| Formula | Case | Theory | Remark | Result |
|---|---|---|---|---|
| amorphous InGaZnO4 of low density (5.53 g/cm³) | In atom (bonded to 5 O at 2.04 to 2.30 Å), defect-free, quenched sample 5 | HSE06 on r²SCAN geometries | such values missed their lab check, which had only other elements; a learned potential made the glass | ¹¹⁵In nuclear quadrupole coupling constant (C_Q) 186 MHz |
| amorphous SiO<sub>2</sub> film surface with an areal OH density of 4.1/nm² | reaction [C4H9O3P]H* + Hf(OtBu)4 → [C4H9O3P]Hf(OtBu)3* + tBuOH (Hf(OtBu)4 = tetrakis(tert-butoxo)hafnium) at a full inhibitor layer of butylphosphonic acid (bound by BuPO3H2 + OH* → PC4H10O3* + H2O; 3.4 per nm²), less one molecule per cell,, cell footprint 1.45 nm², gas pressure set to 10 Pa | transition-state theory on optB88-vdW//r²SCAN+rVV10 | not checked against measurements; an upper limit; one patch of a glass that a learned potential made; the slab has a lower form; with estimated vibrations | log10 of the reaction probability at 250 °C 0.0 |
| single Mo atom adsorbed at the B step edge (triangular microfacet) of Ru(0001) | - | transition-state theory on RPBE with PBEsol's prefactor | the same calculation in r2SCAN+rVV10 missed its lab check on barriers | periphery-diffusion hopping rate per path along the foot of the step at 25 °C 5.0 s⁻¹; periphery-diffusion hopping rate per path along the foot of the step at 100 °C 1100 s⁻¹; periphery-diffusion hopping rate per path along the foot of the step at 250 °C 510000 s⁻¹; periphery-diffusion hopping rate per path along the foot of the step at 400 °C 1.5e+07 s⁻¹ |
| m-hafnium(IV) oxide | O–Ti complex (O<sub>i</sub>–Ti<sub>Hf</sub>), charge +2, atom: Hf with 8 O at 2.06 to 2.70 Å, 2.7 Å from the defect | HSE06 ΔSCF on r²SCAN geometries | such values missed their lab check, which had only other elements; the frozen core may make Hf's shifts 10 to 20% too large | Hf 4f binding energy shift with respect to the pristine bulk 0.40 eV |
| cyclo[C(CHCH)CHCHCHCHCH]* → cyclo[C(CHC)CHCHCHCHCH]* + H* on Mo(111) | - | rev-vdW-DF2 | - | C-H separation at the saddle point for the dissociating bond 1.51 angstrom; imaginary frequency of the transition state (magnitude, rigid slab) 844 cm-1; q<sub>Bader</sub>(ads) at the TS -1.66 e; zero-point energy correction to the forward activation energy -0.04 eV |
| elementary step CH<sub>3</sub>CH(CH<sub>2</sub>)NC(CH<sub>3</sub>)NC(CH<sub>2</sub>)CH<sub>2</sub>* + * → CH<sub>3</sub>C(N)NC(CH<sub>2</sub>)CH<sub>2</sub>* + CH<sub>3</sub>CHCH<sub>2</sub>* on Cu(111) | - | optB88-vdW//rev-vdW-DF2 | not checked against measurements | reaction energy relative to isolated adsorbed species, without coadsorbate interactions 0.50 eV |
| otherwise clean Si(001)-2×1, strained by +1.5% in its plane | reaction SiH2Cl* → SiH2* + Cl* (decomposition of an adsorbed fragment; the group's Cl moves to a surface Si atom that is three or more bonds from its site, and its Si atom bonds to a surface Si atom that is two bonds from its site) at the two atoms of one dimer (Si-SiH2Cl and Si-Cl), 2.44 nm² cell | HSE06-D3(BJ)//r²SCAN+rVV10 | r2SCAN+rVV10 missed its lab check on barriers; a bare dimer is flat rather than buckled in some state; on this stretched face a flat dimer may be lower; the path was followed in a higher electronic state | reaction barrier referenced to the starting point of the path 0.87 eV; reverse barrier height E<sub>b</sub>,rev 1.48 eV; maximum uphill energy along the reaction pathway, from any state to any later one 0.87 eV |
| bare W(110) | reaction [C2H5O]* + Ru(tmm)(CO)3 → [C2H5O]Ru(tmm)(CO)2* + CO (Ru(tmm)(CO)3 = tricarbonyl(trimethylenemethane)ruthenium) at a full inhibitor layer of ethanol (bound by EtOH → C2H5O* + ½ H2; 6.7 per nm²), less one molecule per cell,, 1.48 nm² cell, gas at 10 Pa | transition-state theory on r²SCAN+rVV10 | not checked against measurements; from a constrained structure, not a true saddle; the final products' energy is unknown; the reference layer relaxed to a lower form; with estimated vibrations | log10 of net reaction events per site per second at 150 °C, disregarding competing reactions -47.0; log10 of net reaction events per site per second at 250 °C, disregarding competing reactions -38.7; log10 of net reaction events per site per second at 350 °C, disregarding competing reactions -33.0 |
| Ar + Mn system (two neutral atoms in free space) | lowest electronic state found, relative to the separated-atom limit | scalar-relativistic LDA | not checked against measurements | interatomic potential energy U(r) at r = 1.1 Å 45.79 eV; interatomic potential energy U(r) at r = 1.2 Å 30.56 eV; interatomic potential energy U(r) at r = 1.3 Å 20.48 eV; interatomic potential energy U(r) at r = 1.4 Å 13.64 eV; interatomic potential energy U(r) at r = 1.5 Å 9.105 eV; interatomic potential energy U(r) at r = 1.6 Å 6.173 eV |